Computed values

Crystal  Symmetry  System  Functional  Remark  Electron capture cross section by direct multiphonon emission at 300 K for the defect in charge state -1 [cm²]
4H-silicon carbide  P6_3mc, no. 186  Si-on-C antisite defect paired with a C vacancy defect, C(k) and C(k) sites, total magnetization 1 μ_B (q = -1) and 0 μ_B (q = -2)  HISS + one-dimensional multiphonon theory with HSE06 coupling  the same atoms are lower as another defect; it has rearranged away from the named sites; the carrier changes its orbital on the way; one vibration describes it poorly; such values missed their lab check badly, and real capture can be far faster  8.9e-20